DFT results

CrPd3Co2O6 [C2/m], -1.5% biaxial strain in the (001) plane by DFT-PBEsol -> longest center-to-vertex distance in the Cr coordination polyhedron 1.927 angstrom, strain component in the direction normal to (001) 0.877 %
monoclinic Cr3Ru3P2 (chromium ruthenium phosphide) [Pm, #6], ε_biax = +2% in the (010) plane by DFT-PBEsol -> longest center-to-vertex distance in the Cr coordination polyhedron 2.936 angstrom, strain component in the direction normal to (010) -2.050 %
monoclinic CuCo2CrO4 (copper cobalt chromium oxide) [C2/m, #12], ε_biax = -1% in the (001) plane by DFT-PBEsol -> longest center-to-vertex distance in the Cr coordination polyhedron 1.869 angstrom, strain component in the direction normal to (001) 1.081 %
monoclinic CrTiCN [Cm, #8], ε_biax = +3.6% in the (001) plane by DFT-PBEsol -> longest center-to-vertex distance in the Cr coordination polyhedron 2.134 angstrom, strain component in the direction normal to (001) -2.023 %
HfZrCrN3 [Imm2] by DFT-PBEsol (remark: doubtful) -> longest center-to-vertex distance in the Cr coordination polyhedron 1.769 angstrom
monoclinic Hf3Nb3CrN7 (hafnium niobium chromium nitride) [Cm, #8], ε_biax = +0.75% in the (010) plane by DFT (LDA) -> longest center-to-vertex distance in the Cr coordination polyhedron 2.269 angstrom, strain component in the direction normal to (010) -0.531 %
monoclinic PtCrO2 (platinum chromium oxide) [C2/m, #12], -3% [001] uniaxial strain by DFT-PBE -> longest center-to-vertex distance in the Cr coordination polyhedron 1.979 angstrom, average transverse strain 1.263 %
orthorhombic CrTi2TaC4 (chromium titanium tantalum carbide) [Cmmm, #65], -2% [001] uniaxial strain by DFT-PBE -> longest center-to-vertex distance in the Cr coordination polyhedron 2.135 angstrom, average transverse strain 0.425 %
orthorhombic W2MoCrC4 (tungsten molybdenum chromium carbide) [Pmm2, #25], ε_biax = -1% in the (001) plane by DFT-PBEsol -> longest center-to-vertex distance in the Cr coordination polyhedron 2.114 angstrom, strain component in the direction normal to (001) 0.656 %
monoclinic NbMo2CrN4 (niobium molybdenum chromium nitride) [P2/m, #10], ε_biax = -1.5% in the (100) plane by DFT-PBE -> longest center-to-vertex distance in the Cr coordination polyhedron 2.108 angstrom, strain component in the direction normal to (100) 1.266 %
orthorhombic ReCrO4 (rhenium chromium oxide) [Immm, #71], +1.5% [001] uniaxial strain by DFT-PBE -> longest center-to-vertex distance in the Cr coordination polyhedron 2.143 angstrom, average transverse strain -0.222 %
orthorhombic HfZr2Cr intermetallic [Pmmm, #47], ε_biax = -2% in the (010) plane by DFT-PBEsol -> longest center-to-vertex distance in the Cr coordination polyhedron 3.416 angstrom, strain component in the direction normal to (010) 2.182 %